DFT results

* clean MgO(100), C atom (in C3H9Si; bonded to 3 H and Si; one of 3 alike) of the adsorbed product of the step SiMe3(NMe2) → SiMe3* + NMe2*, 0.71 nm⁻² coverage: HSE06 ΔSCF on r2SCAN+rVV10 geometries (remark: its lab check passed, but had no case like this; the product may have lower forms) binding energy E_b of the carbon 1s level with respect to the vacuum level of the surface without adsorbates (calibrated to one measured line) 288.43 eV
* pristine Cu(111), surface Cu atom (bonded to 9 Cu, and to S of the adsorbate; 0.1 Å above the adsorbate-free surface's top heavy atom; one of 3 alike) beside intact adsorbed SH, 1.14 nm⁻² coverage: RPBE ΔSCF on r2SCAN+rVV10 geometries Cu 2p3/2 core-level binding energy (CLBE, Fermi-level reference, aligned to one measured peak) 932.76 eV, copper 2p3/2 core-electron binding energy shift (ΔCEBE) from the same level in the substrate -0.05 eV